Task: estimate the PBEsol result for Ga2Sb4N3P3 (P3m1) (remark: without LO-TO splitting).
Answer: maximum zone-center phonon frequency (no LO-TO splitting) 543 cm⁻¹

Task: estimate the PET-MAD-S 1.6 (machine-learned potential) result for BaSrSn2Se4 (P2/m) (remark: without LO-TO splitting).
Answer: maximum zone-center phonon frequency (no LO-TO splitting) 148 cm⁻¹

Task: estimate the GFN1-xTB (tight binding) result for Pd7In (I4/mmm) (remark: without LO-TO splitting).
Answer: maximum zone-center phonon frequency (no LO-TO splitting) 185 cm⁻¹

Task: estimate the PBEsol result for URhGa5 (P4/mmm) (+1.6% uniaxial strain parallel to [100]) (remark: without LO-TO splitting).
Answer: maximum zone-center phonon frequency (no LO-TO splitting) 257 cm⁻¹